Simulation summary

crystal, symmetry, functional, result
La₅S₆Y, #12, DFT-r2SCAN, mean Bader charge (La) 1.56 e; mean Bader charge (Y) 1.82 e; mean Bader charge (S) -1.60 e
Na2SnF4, C2/c, DFT-r2SCAN, mean Bader charge (Na) 0.90 e; mean Bader charge (Sn) 1.55 e; mean Bader charge (F) -0.84 e
ClCsLi₂Te, #107, r²SCAN+rVV10, mean Bader charge (Cs) 0.79 e; mean Bader charge (Li) 0.88 e; mean Bader charge (Te) -1.61 e; mean Bader charge (Cl) -0.95 e
C₁₂H₂₀Si₂, #20, r²SCAN+rVV10, mean Bader charge (Si) 2.16 e; mean Bader charge (C) -0.42 e; mean Bader charge (H) 0.03 e
magnesium dititanate, #36, DFT-r2SCAN, mean Bader charge (Mg) 1.76 e; mean Bader charge (Ti) 2.35 e; mean Bader charge (O) -1.29 e
HfIn₆La, #123, DFT-r2SCAN, mean Bader charge (La) 1.22 e; mean Bader charge (Hf) 1.08 e; mean Bader charge (In) -0.38 e
C₁₂H₁₅ClN₂OS, #2, r²SCAN+rVV10, mean Bader charge (C) 0.20 e; mean Bader charge (H) 0.09 e; mean Bader charge (O) -1.20 e; mean Bader charge (N) -1.18 e; mean Bader charge (S) 0.10 e; mean Bader charge (Cl) -0.26 e
Pt₂SrTiZn, #119, DFT-r2SCAN, mean Bader charge (Sr) 1.39 e; mean Bader charge (Ti) 1.43 e; mean Bader charge (Pt) -1.53 e; mean Bader charge (Zn) 0.24 e
In₂NbTi, #123, DFT-r2SCAN, mean Bader charge (Ti) 1.01 e; mean Bader charge (Nb) 0.20 e; mean Bader charge (In) -0.61 e
La3Co4P4, Immm, DFT-r2SCAN, mean Bader charge (La) 1.50 e; mean Bader charge (Co) -0.12 e; mean Bader charge (P) -1.01 e
AuRh₂Y₄, #166, DFT-r2SCAN, mean Bader charge (Y) 1.56 e; mean Bader charge (Rh) -2.26 e; mean Bader charge (Au) -1.72 e
Sr5In2N4, Cmce, DFT-r2SCAN, mean Bader charge (Sr) 1.37 e; mean Bader charge (In) 0.30 e; mean Bader charge (N) -1.82 e
As₂La₆S₃Si, #12, r²SCAN+rVV10, mean Bader charge (La) 1.63 e; mean Bader charge (Si) -1.87 e; mean Bader charge (As) -1.74 e; mean Bader charge (S) -1.47 e
NZnZr₂, #63, DFT-r2SCAN, mean Bader charge (Zr) 1.47 e; mean Bader charge (Zn) -0.96 e; mean Bader charge (N) -1.97 e
In₄La₃Mg₂, #12, DFT-r2SCAN, mean Bader charge (La) 1.27 e; mean Bader charge (Mg) 1.22 e; mean Bader charge (In) -1.56 e
GdY3Au4, Pm, DFT-r2SCAN, mean Bader charge (Gd) 1.56 e; mean Bader charge (Y) 1.73 e; mean Bader charge (Au) -1.69 e
(C₂H₆OS)(CH₂Cl₂), #2, r²SCAN+rVV10, mean Bader charge (C) -0.08 e; mean Bader charge (H) 0.10 e; mean Bader charge (O) -1.35 e; mean Bader charge (S) 1.32 e; mean Bader charge (Cl) -0.26 e
BaMo₆Te₆, #174, r²SCAN+rVV10, mean Bader charge (Ba) 1.37 e; mean Bader charge (Mo) 0.47 e; mean Bader charge (Te) -0.70 e
Mo₂NiRh, #59, DFT-r2SCAN, mean Bader charge (Mo) 0.57 e; mean Bader charge (Ni) -0.37 e; mean Bader charge (Rh) -0.77 e
Co₃La₂NiSi₄, #115, DFT-r2SCAN, mean Bader charge (La) 1.52 e; mean Bader charge (Co) -0.46 e; mean Bader charge (Ni) -0.54 e; mean Bader charge (Si) -0.28 e
AlBaCu₂Ga₂, #63, DFT-r2SCAN, mean Bader charge (Ba) 1.11 e; mean Bader charge (Cu) -0.57 e; mean Bader charge (Ga) -0.42 e; mean Bader charge (Al) 0.85 e
PtSn₂, #14, DFT-r2SCAN, mean Bader charge (Pt) -1.17 e; mean Bader charge (Sn) 0.59 e
BCa₂Pd₆Si, #166, DFT-r2SCAN, mean Bader charge (Ca) 1.44 e; mean Bader charge (Pd) -0.57 e; mean Bader charge (Si) 0.41 e; mean Bader charge (B) 0.11 e
2H-silver nickel oxide, #194, r²SCAN+U, mean Bader charge (Ag) 0.56 e; mean Bader charge (Ni) 1.43 e; mean Bader charge (O) -1.00 e
KO₄TlU, #107, DFT-r2SCAN, mean Bader charge (K) 0.87 e; mean Bader charge (Tl) 0.76 e; mean Bader charge (U) 2.96 e; mean Bader charge (O) -1.15 e
As₄HfNiPd₃TiZr, #6, DFT-r2SCAN, mean Bader charge (Hf) 1.68 e; mean Bader charge (Zr) 1.72 e; mean Bader charge (Ti) 1.45 e; mean Bader charge (Ni) -0.16 e; mean Bader charge (Pd) -0.44 e; mean Bader charge (As) -0.84 e
InRhRuSc, #216, DFT-r2SCAN, mean Bader charge (Sc) 1.58 e; mean Bader charge (Ru) -0.93 e; mean Bader charge (Rh) -1.04 e; mean Bader charge (In) 0.40 e
Cl₈CsCuSb₂, #2, r²SCAN+rVV10, mean Bader charge (Cs) 0.89 e; mean Bader charge (Cu) 0.61 e; mean Bader charge (Sb) 1.65 e; mean Bader charge (Cl) -0.60 e
LaRhCu, Imma, DFT-r2SCAN, mean Bader charge (La) 1.25 e; mean Bader charge (Rh) -0.94 e; mean Bader charge (Cu) -0.31 e
LaPdSb, #216, r²SCAN+rVV10, mean Bader charge (La) 1.55 e; mean Bader charge (Pd) -0.81 e; mean Bader charge (Sb) -0.74 e
Ca5In2, Ibam, DFT-r2SCAN, mean Bader charge (Ca) 1.23 e; mean Bader charge (In) -3.07 e
Br₆CsHgTl₂, #8, r²SCAN+rVV10, mean Bader charge (Cs) 0.87 e; mean Bader charge (Tl) 0.75 e; mean Bader charge (Hg) 0.72 e; mean Bader charge (Br) -0.52 e